We ran HISS on ScMnAsO (P4/nmm) (+1% biaxial strain in the (001) plane) and found that its calculated electronic band gap is 0.00 eV.

When Zr2ReRh (P4/mmm) (lattice fixed to that of Zr2FeRh) is calculated with r2SCAN (remark: without LO-TO splitting), the top zone-centre optical mode is 280 1/cm.